Computed values

Task: estimate the MS-B86bl result for Hf4AuHgC2 in P-6m2.
Answer: ΔEf -0.74 eV/atom

Task: estimate the DFT-PBEsol result for Pb5MgSe3Te3 in P3m1.
Answer: ΔEf -0.53 eV/atom

Q: What does TPSS give for HfZr3Se6Te2 in P3m1 (remark: doubtful: it includes the strain energy of another functional's geometry)?
A: The ΔEf is -1.27 eV/atom.

Task: estimate the MACE-MPA-0 (machine-learned potential) result for CoRu2 in Cmcm.
Answer: ΔEf 0.16 eV/atom

Task: estimate the SevenNet-l3i5 (machine-learned potential) result for K2NaZrOF5 in I4mm.
Answer: ΔEf -3.12 eV/atom

Task: estimate the DFT (LDA) result for CsMg3ZnPAs2 in Pmm2 (remark: doubtful: it includes the strain energy of another functional's geometry).
Answer: ΔEf -0.60 eV/atom

Q: What does r²SCAN+D3(BJ) give for AgNCO in Cm?
A: The ΔEf is -0.27 eV/atom.

Q: What does PET-MAD-S 1.6 (machine-learned potential) give for AuSnSb in P213?
A: The ΔEf is -0.11 eV/atom.

Q: What does PET-MAD-S 1.6 (machine-learned potential) give for Hf2Zr2N3 in R3m?
A: The ΔEf is -1.65 eV/atom.

Task: estimate the DFT (LDA) result for Cu10AlIn in P-62m.
Answer: ΔEf -0.04 eV/atom

Q: What does hybrid DFT (HSE06) give for Co2RhAl in P4/mmm?
A: The ΔEf is -0.55 eV/atom.

Task: estimate the r²SCAN-L result for Sc4SiGeTe2 in P2/m.
Answer: ΔEf -1.08 eV/atom

Task: estimate the DFT-PBEsol result for V3Te in I-42m.
Answer: ΔEf 0.02 eV/atom

Q: What does RPA@PBEsol give for Ni3Ag in Pm-3m (remark: doubtful: it includes the strain energy of another functional's geometry)?
A: The ΔEf is 0.24 eV/atom.

Q: What does DFT (r2SCAN) give for GaSb2Se in R3m (remark: doubtful: it relaxed to a cell whose proportions differ from the given one's by over 8%)?
A: The ΔEf is -0.17 eV/atom.

Q: What does DFT (LDA) give for LiH3NCl in P21 (remark: doubtful: it includes the strain energy of another functional's geometry)?
A: The ΔEf is -1.03 eV/atom.
When LiH3NCl (phase not stated) is measured, the formation enthalpy is -121.1 kcal/mol (single crystal).

Task: estimate the BEEF-vdW result for Sr2Ni3O5 in Immm (remark: doubtful: it includes the strain energy of another functional's geometry).
Answer: ΔEf -1.54 eV/atom

Task: estimate the vdW-DF2 result for Co2PdFe9 in P4/mmm (remark: doubtful: it includes the strain energy of another functional's geometry).
Answer: ΔEf 0.09 eV/atom

Task: estimate the DFT (LDA) result for BiAsS4 in I-4.
Answer: ΔEf -0.13 eV/atom

Q: What does DFT-PBEsol give for Lu3NiGa2In3 in P-62m?
A: The ΔEf is -0.57 eV/atom.

Task: estimate the MACE-MPA-0 (machine-learned potential) result for NbCo in Pmma.
Answer: ΔEf -0.09 eV/atom

Q: What does vdW-DF3-opt2 give for Nb2TiSiC4 in P3m1?
A: The ΔEf is -0.04 eV/atom.

Q: What does PET-OMat-S (machine-learned potential) give for NaVBr6 in F-43m?
A: The ΔEf is -0.96 eV/atom.

Task: estimate the r²SCAN+D3(BJ) result for PtSeS in Pm (Pm order with 46% unlike pairs).
Answer: ΔEf -0.46 eV/atom

Q: What does hybrid DFT (HSE06) give for Mg2Al2ZnS6 in C2/m (remark: doubtful: it includes the strain energy of another functional's geometry)?
A: The ΔEf is -1.20 eV/atom.

Q: What does SevenNet-0+D3(BJ) (machine-learned potential) give for Ca2ZnO3 in P-3m1?
A: The ΔEf is -2.53 eV/atom.

Task: estimate the DFT-PBEsol result for TaGeAs in P4/nmm.
Answer: ΔEf -0.42 eV/atom

Q: What does hybrid DFT (HSE06) give for Pb2SnS3 in Immm (initial space group Imm2)?
A: The ΔEf is -0.49 eV/atom.

Task: estimate the r²SCAN+rVV10 result for TiMo2TaS8 in P-6m2.
Answer: ΔEf -1.18 eV/atom

Task: estimate the DFT (LDA) result for Zr2Ag in I4/mmm (remark: doubtful: it includes the strain energy of another functional's geometry).
Answer: ΔEf -0.10 eV/atom

Task: estimate the PET-OMat-S (machine-learned potential) result for V2Ta3Si4 in P21/c.
Answer: ΔEf -0.55 eV/atom

Q: What does DFT-PBEsol give for Mg3CdHf4Co6 in Pm?
A: The ΔEf is -0.06 eV/atom.